Relaxed structures from a DFT study of these cases:
- tetrakis(dimethylamido)hafnium adsorbed on β-Si3N4(0001) with 6.0 Cl and 6.0 NH per nm²
- the reaction Cl* + Hf(NMe2)4 → NMe2* + HfCl(NMe2)3 (Hf(NMe2)4 = tetrakis(dimethylamido)hafnium) on β-Si3N4(0001) with 6.0 Cl and 6.0 NH per nm²

They can include metastable forms and reference structures, such as a clean host or a free molecule. Learned potentials proposed many of the starting structures, and made any amorphous part.

A slab (C8Cl9H51HfN64Si45), relaxed in r2SCAN+rVV10 with the first 60 atoms held:
178
Lattice="13.1581 0 0 -6.5791 11.3953 0 0 0 30" pbc="T T F"
H 10.907 0.976 6
H 6.859 1.361 6
H 1.971 1.461 6
H 4.328 4.775 6
H 0.28 5.159 6
H 8.55 5.26 6
H -2.251 8.573 6
H 6.859 8.958 6
H 1.971 9.058 6
H 4.546 1.866 6.36
H -0.657 2.727 6.36
H 9.268 3.005 6.359
H -2.033 5.664 6.36
H 5.922 6.525 6.36
H 2.69 6.803 6.359
H 4.546 9.463 6.36
H -0.657 10.323 6.36
H -3.89 10.602 6.359
N 8.772 0 7.197
Si 10.487 0.212 7.197
Si 7.731 1.378 7.197
Si 1.52 2.207 7.197
N -0.203 2.392 7.197
N 4.609 2.426 7.197
N 8.752 2.779 7.197
N 2.193 3.798 7.197
Si 3.908 4.011 7.197
Si 1.152 5.177 7.197
Si 8.099 6.006 7.197
N -1.97 6.225 7.197
N 6.376 6.19 7.197
N 2.173 6.577 7.197
N -4.386 7.597 7.197
Si -2.672 7.809 7.197
Si 7.731 8.975 7.197
Si 1.52 9.804 7.197
N -0.203 9.989 7.197
N 4.609 10.023 7.197
N -4.406 10.375 7.197
N 4.386 0 8.649
N 10.985 1.02 8.649
N 1.97 1.372 8.649
N 6.782 1.406 8.649
Si 5.059 1.591 8.649
Si -1.152 2.42 8.649
Si 9.251 3.586 8.649
N -2.193 3.798 8.649
N 4.406 4.818 8.649
N 0.203 5.205 8.649
N 8.549 5.171 8.649
Si -1.52 5.39 8.649
Si 5.427 6.218 8.649
Si 2.672 7.384 8.649
N 4.386 7.597 8.649
N -2.173 8.617 8.649
N 1.97 8.969 8.649
N 6.782 9.003 8.649
Si 5.059 9.188 8.649
Si -1.152 10.017 8.649
Si -3.908 11.183 8.649
N 8.772 0 10.106
Si 10.489 0.205 10.098
Si 7.736 1.384 10.099
Si 1.512 2.209 10.098
N -0.214 2.39 10.097
N 4.618 2.418 10.099
N 8.755 2.79 10.097
N 2.193 3.798 10.105
Si 3.91 4.003 10.099
Si 1.157 5.182 10.099
Si 8.091 6.008 10.098
N -1.962 6.217 10.098
N 6.364 6.187 10.098
N 2.176 6.587 10.098
N -4.386 7.597 10.106
Si -2.67 7.803 10.099
Si 7.736 8.981 10.098
Si 1.512 9.806 10.099
N -0.214 9.987 10.098
N 4.616 10.014 10.097
N -4.402 10.386 10.097
N 10.971 1.024 11.55
N 4.388 -0.001 11.645
N 1.981 1.383 11.55
N 6.788 1.392 11.552
Si 5.071 1.586 11.558
Si -1.162 2.414 11.555
Si 9.25 3.599 11.556
N -2.192 3.801 11.643
N 4.389 4.821 11.552
N 0.208 5.191 11.552
N 8.56 5.183 11.55
Si -1.509 5.387 11.558
Si 5.416 6.21 11.557
Si 2.668 7.395 11.558
N 4.384 7.596 11.644
N -2.188 8.621 11.552
N 1.98 8.979 11.552
N 6.786 8.988 11.55
Si 5.069 9.182 11.556
Si -1.159 10.009 11.558
Si -3.907 11.194 11.556
N -0.144 2.399 12.919
N 4.575 2.473 12.923
N 8.734 2.723 12.919
N 6.433 6.198 12.921
N -2.003 6.277 12.924
N 2.144 6.522 12.924
N -0.141 9.993 12.925
N 4.575 10.072 12.919
N -4.431 10.321 12.919
Si 10.468 0.217 12.991
Si 7.741 1.36 12.994
Si 1.533 2.222 12.992
Si 3.886 4.013 12.995
Si 1.157 5.153 12.994
Si 8.111 6.023 12.99
Si -2.695 7.817 12.994
Si 7.736 8.956 12.992
Si 1.538 9.82 12.994
N 8.774 0 13.061
N 2.193 3.796 13.062
N -4.387 7.598 13.062
H 4.589 1.952 13.792
H -0.601 2.662 13.783
H 9.181 2.993 13.787
H -2.007 5.747 13.786
H 5.977 6.449 13.79
H 2.61 6.779 13.785
H 4.577 9.545 13.784
H -0.598 10.262 13.787
H -3.977 10.588 13.784
Cl 10.984 1.081 14.796
Cl 2.022 1.343 14.797
Cl 6.746 1.385 14.801
Cl 4.4 4.877 14.798
Cl 0.143 5.147 14.799
Cl 8.6 5.14 14.791
Cl -2.192 8.695 14.8
Cl 2.048 8.946 14.8
Cl 6.73 8.969 14.797
H 4.467 1.324 16.477
H 9.972 3.378 16.492
H 5.274 6.91 16.537
H 6.965 6.473 16.819
H 3.993 2.94 17.021
H 8.909 2.084 17.06
C 6.007 6.645 17.315
C 4.399 1.984 17.356
C 9.471 2.964 17.38
H 9.71 5.668 17.496
H 6.471 0.235 17.585
H 3.505 5.806 17.906
H 3.668 1.52 18.039
N 5.683 2.165 17.985
N 8.595 3.932 17.995
H 6.112 7.531 17.962
H 10.266 2.633 18.066
N 5.592 5.477 18.054
C 6.258 0.909 18.428
C 9.289 5.148 18.37
Hf 6.662 3.831 18.609
C 4.291 5.665 18.664
H 8.606 5.854 18.861
H 7.203 1.078 18.958
H 5.589 0.374 19.12
H 10.116 4.954 19.07
H 4.008 4.792 19.264
H 4.269 6.54 19.331
N 6.648 3.672 20.649
H 4.725 2.823 20.689
H 8.579 4.424 20.993
C 5.504 3.164 21.376
C 7.709 4.066 21.548
H 5.778 2.309 22.013
H 5.061 3.928 22.035
H 8.043 3.224 22.175
H 7.393 4.869 22.232

A slab (C8Cl9H51HfN64Si45), relaxed in r2SCAN+rVV10 with the first 60 atoms held:
178
Lattice="13.1581 0 0 -6.5791 11.3953 0 0 0 30" pbc="T T F"
H 10.907 0.976 6
H 6.859 1.361 6
H 1.971 1.461 6
H 4.328 4.775 6
H 0.28 5.159 6
H 8.55 5.26 6
H -2.251 8.573 6
H 6.859 8.958 6
H 1.971 9.058 6
H 4.546 1.866 6.36
H -0.657 2.727 6.36
H 9.268 3.005 6.359
H -2.033 5.664 6.36
H 5.922 6.525 6.36
H 2.69 6.803 6.359
H 4.546 9.463 6.36
H -0.657 10.323 6.36
H -3.89 10.602 6.359
N 8.772 0 7.197
Si 10.487 0.212 7.197
Si 7.731 1.378 7.197
Si 1.52 2.207 7.197
N -0.203 2.392 7.197
N 4.609 2.426 7.197
N 8.752 2.779 7.197
N 2.193 3.798 7.197
Si 3.908 4.011 7.197
Si 1.152 5.177 7.197
Si 8.099 6.006 7.197
N -1.97 6.225 7.197
N 6.376 6.19 7.197
N 2.173 6.577 7.197
N -4.386 7.597 7.197
Si -2.672 7.809 7.197
Si 7.731 8.975 7.197
Si 1.52 9.804 7.197
N -0.203 9.989 7.197
N 4.609 10.023 7.197
N -4.406 10.375 7.197
N 4.386 0 8.649
N 10.985 1.02 8.649
N 1.97 1.372 8.649
N 6.782 1.406 8.649
Si 5.059 1.591 8.649
Si -1.152 2.42 8.649
Si 9.251 3.586 8.649
N -2.193 3.798 8.649
N 4.406 4.818 8.649
N 0.203 5.205 8.649
N 8.549 5.171 8.649
Si -1.52 5.39 8.649
Si 5.427 6.218 8.649
Si 2.672 7.384 8.649
N 4.386 7.597 8.649
N -2.173 8.617 8.649
N 1.97 8.969 8.649
N 6.782 9.003 8.649
Si 5.059 9.188 8.649
Si -1.152 10.017 8.649
Si -3.908 11.183 8.649
N 8.772 0 10.106
Si 10.489 0.205 10.099
Si 7.736 1.383 10.098
Si 1.512 2.21 10.098
N -0.215 2.389 10.098
N 4.617 2.419 10.097
N 8.756 2.789 10.098
N 2.193 3.799 10.105
Si 3.91 4.004 10.099
Si 1.157 5.183 10.098
Si 8.091 6.008 10.098
N -1.961 6.217 10.098
N 6.364 6.187 10.099
N 2.176 6.588 10.099
N -4.386 7.597 10.104
Si -2.67 7.802 10.097
Si 7.735 8.98 10.098
Si 1.513 9.805 10.099
N -0.214 9.985 10.097
N 4.617 10.015 10.099
N -4.404 10.386 10.096
N 1.983 1.384 11.549
N 6.786 1.389 11.549
N -2.19 8.623 11.547
N 6.786 8.986 11.55
N 4.386 0 11.643
N 10.968 1.025 11.551
Si 5.07 1.587 11.556
Si -1.16 2.413 11.558
Si 9.248 3.596 11.558
N -2.193 3.799 11.65
N 4.39 4.823 11.552
N 0.208 5.188 11.551
N 8.561 5.181 11.551
Si -1.509 5.387 11.559
Si 5.419 6.212 11.559
Si 2.669 7.395 11.56
N 1.982 8.98 11.552
Si 5.07 9.185 11.561
Si -1.161 10.01 11.555
Si -3.909 11.194 11.554
N 4.386 7.597 11.651
N -0.14 2.39 12.922
N 4.579 2.477 12.921
N 8.719 2.725 12.922
N 6.437 6.19 12.925
N -1.996 6.282 12.924
N 2.143 6.523 12.926
N -0.145 9.991 12.92
N 4.58 10.078 12.928
N -4.434 10.322 12.917
Si 10.463 0.221 12.994
Si 7.734 1.355 12.992
Si 1.538 2.221 12.992
Si 3.888 4.016 12.993
Si 1.158 5.152 12.992
Si 8.116 6.02 12.993
Si -2.694 7.819 12.989
Si 7.739 8.953 12.989
Si 1.533 9.818 12.994
N 2.195 3.797 13.059
N -4.385 7.594 13.052
N 2.192 11.394 13.062
H 4.578 1.949 13.784
H -0.596 2.656 13.785
H 9.178 2.987 13.785
H -2.003 5.754 13.787
H 5.981 6.459 13.788
H 2.604 6.782 13.789
H 4.576 9.549 13.792
H -0.603 10.251 13.784
H -3.977 10.584 13.781
Cl 10.956 1.115 14.794
Cl 2.048 1.347 14.796
Cl 6.723 1.349 14.796
Cl 4.39 4.886 14.799
Cl 0.144 5.139 14.796
Cl 8.63 5.149 14.797
Cl -2.208 8.713 14.789
Cl 2.026 8.944 14.802
Cl 6.742 8.95 14.793
H 4.284 7.73 16.06
H -0.304 7.408 16.644
H 4.753 10.136 16.555
H 1.568 10.71 17.028
C 4.291 7.546 17.148
H 3.598 6.722 17.341
H 5.306 7.202 17.403
H -0.364 8.999 17.413
C -0.322 7.925 17.614
C 4.79 9.843 17.615
H 8.574 0.9 17.673
C 7.945 0.014 17.849
H 6.895 0.332 17.755
H 1.005 5.581 17.776
H 5.839 9.607 17.85
N 3.915 8.723 17.894
H -1.262 7.644 18.115
H 4.502 10.716 18.207
N 0.835 7.597 18.414
C 0.91 6.178 18.696
Hf 2.276 8.87 19.095
N 1.636 10.798 19.134
H 0.014 5.82 19.226
H 1.775 5.953 19.328
C 7.997 0.318 20.231
H 8.646 1.204 20.153
H 6.959 0.68 20.258
H 4.908 8.196 20.788
N 2.826 8.288 20.96
H 1.631 11.224 21.183
H 0.778 8.232 21.444
C 4.126 8.007 21.525
H 4.211 6.958 21.849
C 1.755 8.043 21.906
H 1.752 7.001 22.26
H 4.329 8.632 22.406
H 1.832 8.691 22.791

A slab (C8Cl9H51HfN64Si45), relaxed in r2SCAN+rVV10 with the first 60 atoms held:
178
Lattice="13.1581 0 0 -6.5791 11.3953 0 0 0 30" pbc="T T F"
H 10.907 0.976 6
H 6.859 1.361 6
H 1.971 1.461 6
H 4.328 4.775 6
H 0.28 5.159 6
H 8.55 5.26 6
H -2.251 8.573 6
H 6.859 8.958 6
H 1.971 9.058 6
H 4.546 1.866 6.36
H -0.657 2.727 6.36
H 9.268 3.005 6.359
H -2.033 5.664 6.36
H 5.922 6.525 6.36
H 2.69 6.803 6.359
H 4.546 9.463 6.36
H -0.657 10.323 6.36
H -3.89 10.602 6.359
N 8.772 0 7.197
Si 10.487 0.212 7.197
Si 7.731 1.378 7.197
Si 1.52 2.207 7.197
N -0.203 2.392 7.197
N 4.609 2.426 7.197
N 8.752 2.779 7.197
N 2.193 3.798 7.197
Si 3.908 4.011 7.197
Si 1.152 5.177 7.197
Si 8.099 6.006 7.197
N -1.97 6.225 7.197
N 6.376 6.19 7.197
N 2.173 6.577 7.197
N -4.386 7.597 7.197
Si -2.672 7.809 7.197
Si 7.731 8.975 7.197
Si 1.52 9.804 7.197
N -0.203 9.989 7.197
N 4.609 10.023 7.197
N -4.406 10.375 7.197
N 4.386 0 8.649
N 10.985 1.02 8.649
N 1.97 1.372 8.649
N 6.782 1.406 8.649
Si 5.059 1.591 8.649
Si -1.152 2.42 8.649
Si 9.251 3.586 8.649
N -2.193 3.798 8.649
N 4.406 4.818 8.649
N 0.203 5.205 8.649
N 8.549 5.171 8.649
Si -1.52 5.39 8.649
Si 5.427 6.218 8.649
Si 2.672 7.384 8.649
N 4.386 7.597 8.649
N -2.173 8.617 8.649
N 1.97 8.969 8.649
N 6.782 9.003 8.649
Si 5.059 9.188 8.649
Si -1.152 10.017 8.649
Si -3.908 11.183 8.649
N 8.771 0 10.103
Si 10.488 0.205 10.097
Si 7.735 1.384 10.098
Si 1.513 2.209 10.099
N -0.214 2.388 10.097
N 4.617 2.418 10.098
N 8.754 2.79 10.096
N 2.193 3.798 10.106
Si 3.91 4.003 10.098
Si 1.157 5.182 10.098
Si 8.091 6.008 10.098
N -1.962 6.217 10.097
N 6.364 6.187 10.098
N 2.177 6.587 10.098
N -4.386 7.598 10.105
Si -2.67 7.802 10.098
Si 7.736 8.981 10.099
Si 1.512 9.806 10.098
N -0.215 9.986 10.098
N 4.618 10.015 10.098
N -4.404 10.387 10.099
N 10.967 1.026 11.547
N 6.784 1.391 11.55
N 8.562 5.183 11.55
N 4.385 0 11.648
N 1.98 1.384 11.553
Si 5.068 1.587 11.559
Si -1.161 2.413 11.556
Si 9.249 3.597 11.554
N -2.193 3.797 11.643
N 4.39 4.823 11.551
N 0.207 5.188 11.551
Si -1.509 5.383 11.555
Si 5.419 6.212 11.558
Si 2.671 7.396 11.557
N 4.387 7.598 11.649
N -2.189 8.621 11.551
N 1.981 8.98 11.551
N 6.787 8.988 11.553
Si 5.071 9.186 11.559
Si -1.161 10.01 11.558
Si -3.91 11.194 11.56
N -0.145 2.395 12.922
N 4.575 2.478 12.925
N 8.722 2.726 12.918
N 6.439 6.192 12.922
N -2.003 6.271 12.919
N 2.145 6.523 12.921
N -0.145 9.99 12.924
N 4.58 10.081 12.924
N -4.434 10.323 12.927
Si 10.459 0.222 12.988
Si 7.736 1.358 12.99
Si 1.533 2.222 12.997
Si 3.884 4.017 12.991
Si 1.156 5.156 12.993
Si 8.118 6.021 12.992
Si -2.69 7.812 12.992
Si 7.738 8.953 12.995
Si 1.534 9.819 12.992
N 2.192 3.798 13.064
N -4.384 7.597 13.061
N 2.189 11.394 13.053
H 4.571 1.948 13.788
H -0.604 2.653 13.787
H 9.178 2.99 13.782
H -2.001 5.745 13.784
H 5.984 6.462 13.784
H 2.6 6.789 13.785
H 4.574 9.553 13.787
H -0.6 10.259 13.787
H -3.973 10.584 13.79
Cl 10.94 1.117 14.786
Cl 2.024 1.349 14.806
Cl 6.736 1.363 14.796
Cl 4.389 4.904 14.791
Cl 8.626 5.146 14.797
Cl 0.15 5.162 14.799
Cl -2.176 8.675 14.795
Cl 2.047 8.948 14.797
Cl 6.728 8.949 14.801
H -2.248 11.393 16.089
H -0.271 2.647 16.473
H 12.98 0.109 16.561
C 4.535 0.31 17.127
H 4.74 1.385 17.111
H 2.916 3.141 17.06
H -3.789 9.591 17.1
H -1.115 11.195 17.432
C -0.264 2.625 17.574
C 12.964 0.227 17.653
H 4.365 3.946 17.677
H 2.779 4.739 17.792
H -1.314 2.648 17.905
H 0.218 3.542 17.92
C 3.297 3.771 17.877
N 3.438 0.007 18.011
H 11.914 0.168 17.979
N 0.427 1.465 18.082
C -3.412 9.979 18.059
H 6.904 10.756 18.082
H -2.507 9.405 18.31
H -4.16 9.754 18.825
Hf 2.222 1.316 19.022
N 3.077 3.145 19.165
H 4.618 4.166 20.189
C 3.541 3.957 20.264
H 3.024 4.927 20.296
N 1.865 0.503 20.846
H -0.226 0.53 20.899
H 3.945 0.282 21.079
H 3.359 3.449 21.213
C 0.616 0.185 21.501
C 3.013 0.05 21.607
H 7.084 10.497 21.659
H -3.586 10.357 21.771
H 0.544 0.663 22.489
H 3.064 0.53 22.595

A slab (C8Cl9H51HfN64Si45), relaxed in r2SCAN+rVV10 with the first 60 atoms held:
178
Lattice="13.1581 0 0 -6.5791 11.3953 0 0 0 30" pbc="T T F"
H 10.907 0.976 6
H 6.859 1.361 6
H 1.971 1.461 6
H 4.328 4.775 6
H 0.28 5.159 6
H 8.55 5.26 6
H -2.251 8.573 6
H 6.859 8.958 6
H 1.971 9.058 6
H 4.546 1.866 6.36
H -0.657 2.727 6.36
H 9.268 3.005 6.359
H -2.033 5.664 6.36
H 5.922 6.525 6.36
H 2.69 6.803 6.359
H 4.546 9.463 6.36
H -0.657 10.323 6.36
H -3.89 10.602 6.359
N 8.772 0 7.197
Si 10.487 0.212 7.197
Si 7.731 1.378 7.197
Si 1.52 2.207 7.197
N -0.203 2.392 7.197
N 4.609 2.426 7.197
N 8.752 2.779 7.197
N 2.193 3.798 7.197
Si 3.908 4.011 7.197
Si 1.152 5.177 7.197
Si 8.099 6.006 7.197
N -1.97 6.225 7.197
N 6.376 6.19 7.197
N 2.173 6.577 7.197
N -4.386 7.597 7.197
Si -2.672 7.809 7.197
Si 7.731 8.975 7.197
Si 1.52 9.804 7.197
N -0.203 9.989 7.197
N 4.609 10.023 7.197
N -4.406 10.375 7.197
N 4.386 0 8.649
N 10.985 1.02 8.649
N 1.97 1.372 8.649
N 6.782 1.406 8.649
Si 5.059 1.591 8.649
Si -1.152 2.42 8.649
Si 9.251 3.586 8.649
N -2.193 3.798 8.649
N 4.406 4.818 8.649
N 0.203 5.205 8.649
N 8.549 5.171 8.649
Si -1.52 5.39 8.649
Si 5.427 6.218 8.649
Si 2.672 7.384 8.649
N 4.386 7.597 8.649
N -2.173 8.617 8.649
N 1.97 8.969 8.649
N 6.782 9.003 8.649
Si 5.059 9.188 8.649
Si -1.152 10.017 8.649
Si -3.908 11.183 8.649
N 8.772 0 10.105
Si 10.488 0.205 10.098
Si 7.736 1.384 10.098
Si 1.512 2.209 10.098
N -0.215 2.389 10.098
N 4.618 2.418 10.098
N 8.755 2.79 10.099
N 2.193 3.798 10.104
Si 3.909 4.003 10.098
Si 1.156 5.182 10.097
Si 8.091 6.008 10.099
N -1.962 6.217 10.098
N 6.364 6.187 10.098
N 2.176 6.588 10.097
N -4.386 7.597 10.104
Si -2.67 7.803 10.098
Si 7.736 8.981 10.098
Si 1.513 9.806 10.098
N -0.214 9.986 10.097
N 4.617 10.015 10.098
N -4.403 10.386 10.097
N 4.389 4.823 11.55
N 0.205 5.188 11.548
N -2.189 8.623 11.55
N 4.387 0.001 11.647
N 10.967 1.025 11.551
N 1.982 1.383 11.55
N 6.787 1.391 11.552
Si 5.07 1.588 11.558
Si -1.162 2.413 11.558
Si 9.247 3.598 11.56
N -2.194 3.799 11.649
N 8.561 5.183 11.552
Si -1.511 5.386 11.558
Si 5.419 6.21 11.559
Si 2.67 7.395 11.557
N 4.386 7.596 11.647
N 1.983 8.98 11.55
N 6.786 8.987 11.551
Si 5.069 9.183 11.556
Si -1.159 10.01 11.557
Si -3.908 11.194 11.556
N -0.145 2.389 12.924
N 4.578 2.479 12.922
N 8.721 2.728 12.927
N 6.436 6.19 12.925
N -2.001 6.279 12.922
N 2.142 6.522 12.92
N -0.141 9.989 12.921
N 4.576 10.073 12.921
N -4.434 10.324 12.921
Si 10.466 0.217 12.993
Si 7.737 1.357 12.994
Si 1.534 2.22 12.992
Si 3.881 4.016 12.989
Si 1.155 5.154 12.989
Si 8.116 6.023 12.995
Si -2.694 7.818 12.991
Si 7.736 8.957 12.992
Si 1.538 9.819 12.992
N 8.772 0 13.06
N 2.189 3.796 13.054
N -4.387 7.6 13.059
H 4.574 1.951 13.785
H -0.601 2.655 13.788
H 9.179 2.992 13.791
H -2.009 5.75 13.785
H 5.979 6.455 13.789
H 2.599 6.784 13.784
H 4.577 9.546 13.785
H -0.598 10.253 13.785
H -3.979 10.589 13.785
Cl 10.969 1.086 14.798
Cl 6.725 1.349 14.8
Cl 2.046 1.35 14.798
Cl 4.371 4.893 14.793
Cl 0.146 5.148 14.793
Cl 8.634 5.164 14.8
Cl -2.19 8.698 14.794
Cl 2.047 8.944 14.797
Cl 6.73 8.961 14.798
H 10.952 3.784 16.25
H 6.32 6.298 16.321
H 6.647 3.758 16.662
H 9.5 3.133 17.024
C 10.511 3.501 17.221
H -3.656 7.397 17.177
C 6.337 6.357 17.419
H -0.848 5.482 17.479
H 11.105 2.655 17.603
C 6.654 3.996 17.736
H 6.711 7.347 17.691
H 5.294 6.282 17.764
H -4.229 8.953 17.783
N 7.164 5.327 17.998
C -3.554 8.112 18.006
H -2.522 8.495 17.972
H 5.625 3.875 18.108
N 10.494 4.607 18.145
H 7.27 3.238 18.237
C -1.327 5.109 18.397
H -0.671 4.329 18.813
Hf 8.894 5.511 19.048
H -1.351 5.938 19.111
N -3.863 7.482 19.275
H -4.397 9.245 20.307
C -3.721 8.381 20.394
H -2.698 8.78 20.47
N 8.638 4.689 20.891
H 6.588 5.146 20.962
H 10.621 4.044 21.135
H -3.952 7.863 21.325
C 7.357 4.66 21.569
C 9.666 4.025 21.665
H 7.026 3.63 21.769
H 9.412 2.972 21.859
H 7.398 5.181 22.538
H 9.812 4.508 22.643

A slab (C8Cl9H51HfN64Si45), relaxed in r2SCAN+rVV10 with the first 60 atoms held:
178
Lattice="13.1581 0 0 -6.5791 11.3953 0 0 0 30" pbc="T T F"
H 10.907 0.976 6
H 6.859 1.361 6
H 1.971 1.461 6
H 4.328 4.775 6
H 0.28 5.159 6
H 8.55 5.26 6
H -2.251 8.573 6
H 6.859 8.958 6
H 1.971 9.058 6
H 4.546 1.866 6.36
H -0.657 2.727 6.36
H 9.268 3.005 6.359
H -2.033 5.664 6.36
H 5.922 6.525 6.36
H 2.69 6.803 6.359
H 4.546 9.463 6.36
H -0.657 10.323 6.36
H -3.89 10.602 6.359
N 8.772 0 7.197
Si 10.487 0.212 7.197
Si 7.731 1.378 7.197
Si 1.52 2.207 7.197
N -0.203 2.392 7.197
N 4.609 2.426 7.197
N 8.752 2.779 7.197
N 2.193 3.798 7.197
Si 3.908 4.011 7.197
Si 1.152 5.177 7.197
Si 8.099 6.006 7.197
N -1.97 6.225 7.197
N 6.376 6.19 7.197
N 2.173 6.577 7.197
N -4.386 7.597 7.197
Si -2.672 7.809 7.197
Si 7.731 8.975 7.197
Si 1.52 9.804 7.197
N -0.203 9.989 7.197
N 4.609 10.023 7.197
N -4.406 10.375 7.197
N 4.386 0 8.649
N 10.985 1.02 8.649
N 1.97 1.372 8.649
N 6.782 1.406 8.649
Si 5.059 1.591 8.649
Si -1.152 2.42 8.649
Si 9.251 3.586 8.649
N -2.193 3.798 8.649
N 4.406 4.818 8.649
N 0.203 5.205 8.649
N 8.549 5.171 8.649
Si -1.52 5.39 8.649
Si 5.427 6.218 8.649
Si 2.672 7.384 8.649
N 4.386 7.597 8.649
N -2.173 8.617 8.649
N 1.97 8.969 8.649
N 6.782 9.003 8.649
Si 5.059 9.188 8.649
Si -1.152 10.017 8.649
Si -3.908 11.183 8.649
N 8.771 0 10.105
Si 10.488 0.205 10.098
Si 7.736 1.384 10.098
Si 1.513 2.208 10.099
N -0.214 2.389 10.097
N 4.617 2.418 10.098
N 8.754 2.79 10.097
N 2.193 3.798 10.105
Si 3.91 4.003 10.099
Si 1.157 5.182 10.098
Si 8.091 6.008 10.098
N -1.962 6.217 10.098
N 6.364 6.188 10.097
N 2.177 6.587 10.097
N -4.386 7.597 10.106
Si -2.669 7.803 10.1
Si 7.736 8.981 10.098
Si 1.512 9.806 10.098
N -0.215 9.986 10.1
N 4.616 10.015 10.097
N -4.402 10.386 10.098
N 10.968 1.026 11.55
N 0.207 5.189 11.549
N 8.561 5.182 11.55
N 6.786 8.987 11.549
N 1.981 1.382 11.551
N 6.786 1.391 11.551
Si 5.07 1.586 11.559
Si -1.161 2.413 11.555
Si 9.25 3.598 11.555
N -2.192 3.799 11.643
N 4.39 4.823 11.551
Si -1.509 5.386 11.557
Si 5.418 6.212 11.556
Si 2.669 7.395 11.557
N 4.385 7.598 11.647
N -2.189 8.62 11.555
N 1.981 8.98 11.551
Si 5.069 9.185 11.557
Si -1.159 10.008 11.562
Si -3.909 11.192 11.56
N -2.193 11.394 11.651
N -0.143 2.395 12.92
N 4.577 2.477 12.923
N 8.73 2.724 12.918
N 6.436 6.193 12.92
N -2.003 6.273 12.923
N 2.144 6.521 12.92
N -0.141 9.987 12.929
N 4.577 10.079 12.92
N -4.435 10.319 12.925
Si 10.464 0.222 12.993
Si 7.737 1.361 12.992
Si 1.534 2.222 12.992
Si 3.886 4.017 12.993
Si 1.157 5.152 12.99
Si 8.113 6.019 12.992
Si -2.692 7.813 12.998
Si 7.735 8.951 12.991
Si 1.538 9.819 12.994
N 8.771 0.001 13.063
N 2.194 3.796 13.058
N 8.772 7.595 13.064
H 4.575 1.949 13.787
H -0.6 2.662 13.783
H 9.183 2.99 13.783
H -2 5.746 13.788
H 5.979 6.455 13.784
H 2.606 6.779 13.783
H 4.569 9.548 13.782
H -0.598 10.256 13.792
H -3.975 10.58 13.789
Cl 10.967 1.099 14.797
Cl 2.034 1.349 14.798
Cl 6.731 1.38 14.795
Cl 4.387 4.896 14.797
Cl 0.147 5.144 14.793
Cl 8.608 5.139 14.795
Cl -2.184 8.674 14.81
Cl 2.067 8.937 14.79
Cl 6.71 8.943 14.787
H 4.274 -0.001 16.195
H -0.125 10.212 16.352
H -2.087 5.938 16.514
H -4.184 8.797 17.033
C 4.273 0.051 17.297
H 0.217 6.539 17.447
C -0.211 10.302 17.445
C -2.46 6.052 17.544
H -3.502 6.373 17.479
H 3.232 0.061 17.63
H 4.722 1.02 17.567
H -5.53 9.768 17.634
H 7.557 7.996 17.72
H 0.337 11.211 17.738
C -4.935 8.864 17.835
H 0.317 9.446 17.879
N -1.59 10.34 17.882
H -2.448 5.051 18.005
N -1.675 6.998 18.3
C -0.295 6.576 18.421
H -0.218 5.574 18.869
Hf -2.285 8.808 19.035
H 0.265 7.261 19.066
N -4.303 8.908 19.137
H 7.289 9.924 20.127
H 7.209 8.159 20.228
C 7.901 9.014 20.215
H -0.717 10.975 20.707
N -1.443 9.019 20.871
H -4.741 9.047 21.176
H -1.98 7.039 21.339
C -0.728 10.149 21.42
H 0.316 9.893 21.662
C -1.46 7.894 21.784
H -0.442 7.562 22.042
H -1.193 10.509 22.35
H -1.971 8.14 22.727
